Calculated properties

alpha-quartz silica (space group P3_221), C–S complex (C_Si–S_O), charge -1, spin 1/2, about C1 symmetry, nucleus: O with 1 C at 1.36 Å and 1 Si at 1.62 Å, 1.36 Å from the atom with the most spin; DD-PBE0 on HSE06 geometries (remark: a lower, rearranged state exists); isotropic ¹⁷O hyperfine coupling a -13.3 MHz; axial ¹⁷O hyperfine coupling b (A∥ = a + 2b) -18.3 MHz; quadrupole coupling eQVzz/h of ¹⁷O -9.58 MHz; net spin on the atom (in its Voronoi cell) 0.092 electrons
CH2N(CH2)CH2 adsorbed on Pt(111); r2SCAN+rVV10//rev-vdW-DF2 (remark: the same calculation in rev-vdW-DF2 missed its lab check); formation energy (against CH4(g), NH3(g) and H2(g)) 2.08 eV
diamond cubic silicon, In–S complex (In_Si–S_Si), charge 0, spin 1/2, about C3v symmetry, nucleus: Si with 4 Si at 2.35 to 2.36 Å, 5.86 Å from the atom with the most spin, mean of 3 alike; HSE06 (remark: probably depends on the cell's size; the isotropic part lacks core polarization); isotropic ²⁹Si hyperfine coupling a -16.4 MHz; axial ²⁹Si hyperfine coupling b (A∥ = a + 2b) -0.29 MHz
AbA/CaC/AcA/CbC-stacked 4-layer WSe2, site letters run upward through the stack, cations lowercase and anions uppercase; rev-vdW-DF2 (remark: not checked against measurements; sensitive to the choice of valence shells); interlayer binding energy (per interface) 22.65 meV/Å²
gas-phase dissociation WCl5(OSiMe3) → WCl4(OSiMe3) + Cl; PBE0-D3(BJ)//ωB97X-D3(BJ) (remark: not checked against measurements); bond dissociation energy at 0 K 2.27 eV
(0001)-oriented α-Al2O3 with a hydroxylated surface (15.3 bridging OH sites/nm²), band of the Al-O stretch of OH bonded to two Al and Ru (one mode per cell) at the reacting site after the step Ru(chd)(CO)3 → Ru(chd)(CO)2* + CO (chd = 1,3-cyclohexadiene), in-plane cell area of 1.4 nm²; r2SCAN+rVV10 (remark: not checked against measurements; the product may have lower forms; less sure, as it couples to atoms that were held); infrared intensity (per cell, field normal to the surface) 0.6 km/mol
reaction Al(CH3CH(CH2)CH3)2(hfac)* → Al(CH3CH(CH2)CH3)2* + hfac* on Al/Cu-terminated θ-CuAl2(101), hfac: hexafluoroacetylacetonate; r2SCAN+rVV10//rev-vdW-DF2 (remark: this method puts whole depositions too far uphill; the surface itself rearranges); reaction energy (each species adsorbed separately) 0.41 eV
vitreous Ta3N5, reaction Ta-N + CH3OH → Ta-OCH3 + H-N of one molecule with one Ta-N bond, one bond selected for low ETS, r = 1.98 Å, CN(attacked Ta) = 5 N, CN(leaving N) = 3 Ta, θ(Ta–N–Ta) = 95° and 159° relative to the bond; transition-state theory on r2SCAN+rVV10 (remark: not checked against measurements; a learned potential made the glass; other bonds change too; the search is unsure in glasses with a metal; includes the molecule's move from another atom, where it may react more easily; the attacked bond doesn't fully break; no tunnelling or back reaction); log10 of the rate constant in s⁻¹ (once the molecule is beside the bond, 400 °C) 10.0; log10 of the rate constant in s⁻¹ (once the molecule is beside the bond, 900 °C) 11.5